Simulation summary

NbAuAl (space group I4mm, no. 107) was studied in DFT-r2SCAN, where its theoretical band gap E$_{g}$ equals 0.0 eV.

Ta$_{2}$RuNiSn$_{2}$ (space group I$\bar{4}$2d, no. 122) was studied in DFT-r2SCAN, where its direction-averaged hole mass m$_{h}$ (harmonic mean) equals 0.536 m0.

A free-standing 2D crystal of InGaTe$_{2}$ (space group P3m1, no. 156) (2-layer) was studied in HLE17 (remark: doubtful), where its conduction band minimum below the vacuum level equals 5.1 eV.

Within DFT-r2SCAN, a neutral O interstitial in CoCrP2 (space group Pmc21) (32-atom cell) is found to have a DOS within ~0.4 eV of E$_{F}$ of 0.424 states/eV per atom, a spin polarization near the Fermi level of -10.57 %, a total magnetization of the cell of 11.32 μB and a largest atomic spin magnetic moment of 1.908 μB.